Task: estimate the PET-OMat-S (machine-learned potential) result for Ag2NiSn (P4/nmm).
Answer: lowest q = 0 optical phonon frequency ν_opt (minus sign if imaginary) 59.59 1/cm

Task: estimate the MACE-MPA-0 (machine-learned potential) result for Ti3NbCN3 (R3m).
Answer: lowest q = 0 optical phonon frequency ν_opt (minus sign if imaginary) 123.7 1/cm

Task: estimate the MACE-MPA-0+D3(BJ) (machine-learned potential) result for RbKCu2O4 (Amm2) (remark: doubtful: it relaxed to a cell whose proportions differ from the given one's by over 8%).
Answer: lowest q = 0 optical phonon frequency ν_opt (minus sign if imaginary) 71.61 1/cm

Q: What does DFT-PBEsol give for ordered In0.4Ga0.6As (C2)?
A: The lowest q = 0 optical phonon frequency ν_opt (minus sign if imaginary) is 67.56 1/cm.

Q: What does EAM (force field) give for Fe3Co2Pt (P2/m)?
A: The lowest q = 0 optical phonon frequency ν_opt (minus sign if imaginary) is 72.05 1/cm.

Q: What does PET-OMat-S (machine-learned potential) give for PdNiGe2 (Pmn21)?
A: The lowest q = 0 optical phonon frequency ν_opt (minus sign if imaginary) is 82.40 1/cm.

Task: estimate the DFT-PBEsol result for W2MoN3 (P-6m2).
Answer: lowest q = 0 optical phonon frequency ν_opt (minus sign if imaginary) 84.59 1/cm

Task: estimate the MACE-MPA-0+D3(BJ) (machine-learned potential) result for BiSbI6 (R3).
Answer: lowest q = 0 optical phonon frequency ν_opt (minus sign if imaginary) 35.29 1/cm